First-principles data

ωB97M-V/SMD//B3LYP-D4 gives the aqueous oxidation of the Ge-H bond of GeH(GeH3)2-H (a cluster model of germanium) by peracetic acid with HF (3 further explicit waters, etchant at 1 mol/L, its parts already together, one-step oxidation) (remark: this method missed its lab check; probably too high, as this functional overestimates saddles with a long O-O bond) a free-energy barrier from the separated reactants for formation of the Ge–O and H–O bonds with cleavage of the Ge–H and O–O bonds at 25 °C of 123.4 kJ/mol.
PBE0-D3(BJ)/SMD//B3LYP-D4 gives the NbO(OH)₂-NHNbO(OH)₂ + H₃O⁺ acid hydrolysis reaction (aq, Nb–N cleavage, cluster model of oxidized Nb nitride surface) (3 additional explicit water molecules, 1 M etchant, hydrolysis) (remark: this method missed its lab check; no saddle was found, so a constrained structure stands in for it; includes the metal's uptake of water; the metal may hold too few waters; forms with a further bridge, which can be much lower, were left out) a ΔG‡ (Nb–N cleavage, 25 °C, vs. separated reactants) of -19.3 kJ/mol.
r2SCAN-D4/SMD//B3LYP-D4 gives the Si-Cl cleavage reaction between the HF₂⁻ anion and halogen-etched silicon in aqueous media (cluster model: Si(SiH₃)₃-Cl) (3 extra explicit H2O, [etchant] = 1 M, direct route, no adduct) (remark: this method missed its lab check; no saddle was found, so a constrained structure stands in for it) a free-energy barrier from the separated reactants for Si–F bond formation and Si–Cl bond cleavage at 25 °C of 61.3 kJ/mol.
PBE0-D3(BJ)/SMD//B3LYP-D4 predicts that HF₂⁻-mediated Ge–Si bond scission in the SiGe model cluster Ge(SiH₃)₂(OH)-SiH₃ in water (3 extra explicit H2O, [etchant] = 1 M, direct route, no adduct) (remark: this method missed its lab check; a structure keeps a stray imaginary mode) has a free energy of activation for Ge–F bond formation with Ge–Si bond cleavage and 2 hydrogen transfers at 25 °C, measured from the isolated reactants of 153.1 kJ/mol.
DLPNO-CCSD(T)/CBS//B3LYP-D4 plus ωB97M-V/SMD solvation gives Si–F bond scission via acid hydrolysis with H₃O⁺(aq) in the post-halogen-etch silicon model cluster Si(SiH₃)₃–F (3 extra explicit H2O, [etchant] = 1 M, direct route, no adduct) (remark: this method missed its lab check; no saddle was found, so a constrained structure stands in for it; a structure keeps a stray imaginary mode; probably too high, as the hydronium must stay beside the bond) a free energy of activation for Si–O bond formation with Si–F bond cleavage and 2 hydrogen transfers at 25 °C, measured from the isolated reactants of 97.5 kJ/mol.
ωB97M-V/C-PCM//B3LYP-D4 gives the reaction in which aqueous H₂O₂ oxidizes the silicon–silicon bond of the Si(SiH₃)(SnH₃)(OH)-SiH₃ cluster model for SiGeSn (single-step oxidation in 1 M etchant, 3 extra water molecules treated explicitly) (remark: this method missed its lab check; probably too high, as this functional overestimates saddles with a long O-O bond) a Gibbs energy of the transition state relative to the separated reactants (2 Si-O bonds form, Si-Si breaks, O-O breaks and 4 H transfers, 25 °C) of 142.9 kJ/mol.
ωB97M-V/SMD//B3LYP-D4 gives the aqueous cleavage of the Ga-O bond of Ga(OH)2(H2O)-OSi(OH)3 (a cluster model of a silicate of Ga) by water (3 further explicit waters, in pure water, hydrolysis) (remark: this method missed its lab check; no saddle was found, so a constrained structure stands in for it; includes the metal's uptake of water; the metal may hold too few waters; forms with a further bridge, which can be much lower, were left out) a ΔG‡ (Ga–O cleavage, 25 °C, vs. separated reactants) of 16.7 kJ/mol.
ωB97M-V/SMD//B3LYP-D4 gives the aqueous oxidation of the Ge-Ge bond of GeH(SiH3)2-GeH3 (a cluster model of SiGe) by peracetic acid (single-step oxidation in 1 M etchant, 3 extra water molecules treated explicitly) (remark: this method missed its lab check; probably too high, as this functional overestimates saddles with a long O-O bond) a Gibbs energy of the transition state relative to the separated reactants (2 Ge-O bonds form, Ge-Ge breaks and O-O breaks, 25 °C) of 155.7 kJ/mol.
ωB97M-V/C-PCM//B3LYP-D4 predicts that the aqueous oxidation of the Si-H bond of Si(GeH3)2(SiH3)-H (a cluster model of SiGe) by peracetic acid (3 further explicit waters, etchant at 1 mol/L, one-step oxidation) (remark: this method missed its lab check; probably too high, as this functional overestimates saddles with a long O-O bond) has a Gibbs energy of the transition state relative to the separated reactants (Si-O forms, H-O forms, Si-H breaks, O-O breaks and H transfer, 25 °C) of 157.2 kJ/mol.
PBE0-D3(BJ)/SMD//B3LYP-D4 predicts that the oxidation of the Si–Ge bond in the SiGe cluster model Si(GeH₃)(OH)₂-GeH₃ by H₂SO₅ in aqueous solution (3 additional explicit water molecules, 1 M preassociated etchant, single-step oxidation) (remark: this method missed its lab check; a structure keeps a stray imaginary mode) has a Gibbs energy of the transition state relative to the separated reactants (Si-O forms, Ge-O forms, Si-Ge breaks, O-O breaks and 2 H transfers, 25 °C) of 78.8 kJ/mol.
ωB97M-V/C-PCM//B3LYP-D4 predicts that H₂O₂-mediated oxidation of the SiGe model compound Si(GeH₃)(SiH₃)₂–H at the Si–H bond in water (single-step oxidation in 1 M etchant, 3 extra water molecules treated explicitly) (remark: this method missed its lab check; probably too high, as this functional overestimates saddles with a long O-O bond) has a GTS − ΣG(isolated reactants) (25 °C, Si-O and H-O formed, Si-H and O-O cleaved, 4 H transferred) of 189.0 kJ/mol.